Simulation summary

- D03 GaFe3 (Fm-3m, No. 225), (211) face: r2SCAN meta-GGA surface energy 2.0 J/m²
- Ag3AsS4 (I-42m, No. 121), (112) face: r2SCAN meta-GGA surface energy 0.3 J/m²
- As4S5 (P21/m), (110) surface: r2SCAN+rVV10 surface energy 0.2 J/m²
- L21 SnFeCo2, (331) face: r2SCAN meta-GGA surface energy 1.9 J/m²
- Ru2O5 (C2/c), (20-1) surface: r2SCAN meta-GGA surface energy 1.1 J/m²
- MnBaF4 (Cmc2_1, No. 36), (061) face: r2SCAN+U surface energy 0.5 J/m²
- ZrMgO3 (R-3, No. 148), (0001) face: r2SCAN meta-GGA surface energy 1.1 J/m²
- In2PbO5 (Cmcm, No. 63), (110) face: r2SCAN+rVV10 surface energy 0.9 J/m²
- CrTlO3 (Pnma, No. 62), (010) face: r2SCAN meta-GGA (remark: may be polar) surface energy 1.0 J/m²
- CdAu5Sc6 (Cmmm, No. 65), (010) face: r2SCAN meta-GGA surface energy 1.2 J/m²
- VMnTe3 (P2_1/m, No. 11), (10-2) face: r2SCAN meta-GGA surface energy 0.3 J/m²
- Ca2BiMnO6 (P-1), (011) surface: r2SCAN meta-GGA surface energy 0.7 J/m²